Crystal & Symmetry & System & Functional & Signed HSE06+SOC energy gap of the underlying bands (negative = overlap) [eV] \\
\hline
orthorhombic iron disulphide & - & temperature: 600, bands: hse06, doping: 21 & r2SCAN's bands fitted to HSE06's (with spin-orbit coupling) & 2.24 \\
cadmium polonide & F-43m & - & r2SCAN's bands fitted to HSE06's (with spin-orbit coupling) & 0.00 \\
Bi2SnCa & I-42d & temperature: 300, bands: hse06, doping: 20 & r2SCAN's bands fitted to HSE06's (with spin-orbit coupling) & 0.17 \\
PtAsP & P213 & temperature: 600, bands: hse06, doping: 21 & r2SCAN's bands fitted to HSE06's (with spin-orbit coupling) & 1.10 \\
dimorphite (tetraarsenic trisulfide) & - & temperature: 600, bands: hse06, doping: 21 & r2SCAN's bands fitted to HSE06's (with spin-orbit coupling) & 2.77 \\
CsScSe2 & R-3m & temperature: 600, bands: hse06, doping: 21 & r2SCAN's bands fitted to HSE06's (with spin-orbit coupling) & 2.06 \\
kesterite Cu2ZnSiS4 & I-4 & temperature: 600, bands: hse06, doping: 21 & r2SCAN's bands fitted to HSE06's (with spin-orbit coupling) & 2.97 \\
AgBiTeSe & R3m & temperature: 300, bands: hse06, doping: 20 & r2SCAN's bands fitted to HSE06's (with spin-orbit coupling) & 0.28 \\
CdBi2Te4 & R-3m & temperature: 600, bands: hse06, doping: 19 & r2SCAN's bands fitted to HSE06's (with spin-orbit coupling) & 0.15 \\
barium disulfide & Cmce & temperature: 600, bands: hse06, doping: 21 & r2SCAN's bands fitted to HSE06's (with spin-orbit coupling) & 2.95 \\
CdSrO2 & R-3m & temperature: 600, bands: hse06, doping: 21 & r2SCAN's bands fitted to HSE06's (with spin-orbit coupling) & 3.16 \\
Sn8Ni6Co3Ti8Li3 & R3m & temperature: 600, bands: hse06, doping: 21 & r2SCAN's bands fitted to HSE06's (with spin-orbit coupling) & 0.63 \\
GeAs3 & R-3m & temperature: 300, bands: hse06, doping: 20 & r2SCAN's bands fitted to HSE06's (with spin-orbit coupling) & -0.38 \\
InSbSi2Te6 & R3 & temperature: 600, bands: hse06, doping: 19 & r2SCAN's bands fitted to HSE06's (with spin-orbit coupling) & 0.90 \\
delafossite copper(I) gallium oxide & - & temperature: 600, bands: hse06, doping: 21 & r2SCAN's bands fitted to HSE06's (with spin-orbit coupling) & 2.43 \\
Mg6As3P & P-3m1 & temperature: 900, bands: hse06, doping: 19 & r2SCAN's bands fitted to HSE06's (with spin-orbit coupling) & 1.59 \\